MgMnWO₆ (P4₂nm, No. 102) by r2SCAN+U => mean Mg Bader volume 4.5 Å3, mean Mn Bader volume 6.6 Å3, mean W Bader volume 8.5 Å3, mean O Bader volume 12.2 Å3
Tl₂AgCaBr₅ (Cmc2₁, No. 36) by r2SCAN+rVV10 => mean Tl Bader volume 30.8 Å3, mean Ag Bader volume 22.7 Å3, mean Ca Bader volume 13.9 Å3, mean Br Bader volume 35.7 Å3
C10H22 (P-1) by r2SCAN+rVV10 => mean C Bader volume 8.5 Å3, mean H Bader volume 6.7 Å3
Y₂RuGa₆ (P3̄m1, No. 164) by r2SCAN meta-GGA => mean Y Bader volume 15.8 Å3, mean Ru Bader volume 21.0 Å3, mean Ga Bader volume 18.5 Å3
Li₈CdGa₂ (R3̄m, No. 166) by r2SCAN meta-GGA => mean Li Bader volume 4.0 Å3, mean Cd Bader volume 56.6 Å3, mean Ga Bader volume 46.8 Å3
NiAl₆Si₂ (P6̄2m, No. 189) by r2SCAN meta-GGA => mean Ni Bader volume 28.8 Å3, mean Al Bader volume 8.6 Å3, mean Si Bader volume 28.2 Å3
Sc₁₄ZrNb (Amm2, No. 38) by r2SCAN meta-GGA => mean Sc Bader volume 20.7 Å3, mean Zr Bader volume 43.5 Å3, mean Nb Bader volume 47.0 Å3
Mn₂Te₃ (P2₁/m, No. 11) by r2SCAN meta-GGA => mean Mn Bader volume 13.1 Å3, mean Te Bader volume 35.8 Å3
CaP15 (P-1) by r2SCAN+rVV10 => mean Ca Bader volume 14.6 Å3, mean P Bader volume 20.9 Å3
MgTiZnIn (Pmmm, No. 47) by r2SCAN meta-GGA => mean Mg Bader volume 6.2 Å3, mean Ti Bader volume 14.7 Å3, mean Zn Bader volume 22.8 Å3, mean In Bader volume 28.5 Å3
C₅H₉N₂NaO₆ (P1̄, No. 2) by r2SCAN+rVV10 => mean Na Bader volume 8.4 Å3, mean C Bader volume 9.0 Å3, mean O Bader volume 18.3 Å3, mean N Bader volume 10.8 Å3, mean H Bader volume 3.1 Å3
Li₂CaTa₂O₇ (I4/mmm, No. 139) by r2SCAN meta-GGA => mean Li Bader volume 3.2 Å3, mean Ca Bader volume 12.2 Å3, mean Ta Bader volume 8.8 Å3, mean O Bader volume 14.8 Å3
La3MgCo8 (R3m) by r2SCAN meta-GGA => mean La Bader volume 20.0 Å3, mean Mg Bader volume 6.2 Å3, mean Co Bader volume 16.0 Å3
BaRh₄Si₄ (I4/m, No. 87) by r2SCAN meta-GGA => mean Ba Bader volume 25.2 Å3, mean Rh Bader volume 20.3 Å3, mean Si Bader volume 12.6 Å3
Mo₂Fe₃Co (P6₃/mmc, No. 194) by r2SCAN meta-GGA => mean Mo Bader volume 15.4 Å3, mean Fe Bader volume 11.4 Å3, mean Co Bader volume 12.0 Å3
MoMnP (P6̄2m, No. 189) by r2SCAN meta-GGA => mean Mo Bader volume 13.8 Å3, mean Mn Bader volume 9.8 Å3, mean P Bader volume 14.7 Å3
K₂HoErTe₄ (P2/m, No. 10) by r2SCAN+rVV10 => mean K Bader volume 22.1 Å3, mean Ho Bader volume 17.4 Å3, mean Er Bader volume 17.1 Å3, mean Te Bader volume 49.0 Å3
Y₃Ru (Cmcm, No. 63) by r2SCAN meta-GGA => mean Y Bader volume 23.0 Å3, mean Ru Bader volume 38.6 Å3
FePd₆Au₅ (Cmmm, No. 65) by r2SCAN meta-GGA => mean Fe Bader volume 10.8 Å3, mean Pd Bader volume 15.3 Å3, mean Au Bader volume 17.4 Å3
Y₂In₃PuTe₆ (C2/m, No. 12) by r2SCAN+rVV10 => mean Y Bader volume 16.8 Å3, mean In Bader volume 29.5 Å3, mean Pu Bader volume 23.5 Å3, mean Te Bader volume 43.0 Å3
Rb₃KTl₂I₆ (C2/m, No. 12) by r2SCAN+rVV10 => mean Rb Bader volume 30.4 Å3, mean K Bader volume 23.1 Å3, mean Tl Bader volume 34.7 Å3, mean I Bader volume 59.7 Å3
Cu2AgAu (Cm) by r2SCAN meta-GGA => mean Cu Bader volume 11.7 Å3, mean Ag Bader volume 15.8 Å3, mean Au Bader volume 18.5 Å3
Sr2Pd3ZnGa4 (P-4m2) by r2SCAN meta-GGA => mean Sr Bader volume 18.6 Å3, mean Pd Bader volume 24.0 Å3, mean Zn Bader volume 18.0 Å3, mean Ga Bader volume 18.3 Å3
BaAg2ZnIn (Imm2) by r2SCAN meta-GGA => mean Ba Bader volume 27.7 Å3, mean Ag Bader volume 25.2 Å3, mean Zn Bader volume 20.4 Å3, mean In Bader volume 26.1 Å3
Rb₂Te₅ (C2/m, No. 12) by r2SCAN+rVV10 => mean Rb Bader volume 29.2 Å3, mean Te Bader volume 42.7 Å3
Tl₂CaO₂ (R3̄m, No. 166) by r2SCAN+rVV10 => mean Tl Bader volume 27.3 Å3, mean Ca Bader volume 11.4 Å3, mean O Bader volume 14.2 Å3
Y₂S₃ (yttrium(III) sulfide) (Ia3̄, No. 206) by r2SCAN+rVV10 => mean Y Bader volume 14.8 Å3, mean S Bader volume 32.4 Å3
RbKPuF₆ (P3̄1c, No. 163) by r2SCAN+U => mean Rb Bader volume 27.7 Å3, mean K Bader volume 20.2 Å3, mean Pu Bader volume 16.7 Å3, mean F Bader volume 19.2 Å3
SrPd₂In₅ (Immm, No. 71) by r2SCAN meta-GGA => mean Sr Bader volume 21.4 Å3, mean Pd Bader volume 24.0 Å3, mean In Bader volume 23.9 Å3
Co₂NiCu (P4mm, No. 99) by r2SCAN meta-GGA => mean Co Bader volume 10.8 Å3, mean Ni Bader volume 11.0 Å3, mean Cu Bader volume 11.2 Å3
Sr₃Pt₂Ga₄ (C2/m, No. 12) by r2SCAN meta-GGA => mean Sr Bader volume 19.6 Å3, mean Pt Bader volume 32.7 Å3, mean Ga Bader volume 24.3 Å3
Heusler TiMnCo₂ (Fm3̄m, No. 225) by r2SCAN meta-GGA => mean Ti Bader volume 9.4 Å3, mean Mn Bader volume 11.8 Å3, mean Co Bader volume 14.4 Å3